DFT results

* novgorodovaite (CaCH2O3Cl), (001)-plane biaxial strain: -1%: LAK calculated minimum direct band gap 4.224 eV
* InGa3N2As2 [Pm, #6], -0.5% uniaxial strain parallel to [010]: WC density of electronic states g(E) within roughly 0.2 eV on either side of the Fermi level 0.120 states/eV per atom, elastic strain energy 0.137 meV/atom, σ_uniaxial (tensile > 0) -0.548 GPa
* ordered In0.5Al0.5N [P3m1, #156], +2% uniaxial strain parallel to [0001]: DFT (PBE) elastic strain energy 4.454 meV/atom, σ_uniaxial (tensile > 0) 5.539 GPa
* HfVAsP [Imm2, #44]: PET-OMat-S (machine-learned potential) (remark: without LO-TO splitting) ω_max(Γ) 341 cm^-1
* intermetallic HfNi6Al [P4/mmm, #123]: DFT (PBE) theoretical density 9.535 g/cm³, average distance from each atom to its closest neighbor 2.529 angstrom, a-axis lattice constant 3.680 angstrom, length of lattice vector c 7.170 angstrom, average of the 12 shortest interatomic distances from the Hf site 2.624 angstrom
* Nb2ZrPdSi4 (niobium zirconium palladium silicide) [Pm, #6]: DFT (PBEsol) average of the 11 shortest interatomic distances from the Zr site 2.931 angstrom
* In2S3 [R-3m], +1.5% biaxial strain in the (0001) plane, other dimensions held: HSE06@PBE calculated bandgap energy 1.24 eV [experimental value: unstrained In2S3 (β, I41/amd): band gap 2.0 eV (direct)]
* LaLuF6 (lanthanum lutetium fluoride) [P2/m, #10]: DFT (PBEsol) calculated minimum direct band gap 6.348 eV
* Ba2InReO6 [Fm-3m]: DFT (PBE) density of electronic states g(E) within roughly 0.2 eV on either side of the Fermi level 0.415 states/eV per atom, spin polarisation near the Fermi level 99.99 %
* Na2PtH4 (sodium platinum hydride) [I4/mmm, #139], (100)-plane biaxial strain: -1.5%: DFT (PBEsol) calculated bandgap energy 2.06 eV
* zinc silicon nitride [R3m, #160]: DFT (PBE) (remark: without LO-TO splitting) ω_max(Γ) 989 cm^-1
* Ta2As3P [Cm], +1% uniaxial strain along [001]: DFT (PBEsol) elastic strain energy 1.372 meV/atom, σ_uniaxial (tensile > 0) 2.544 GPa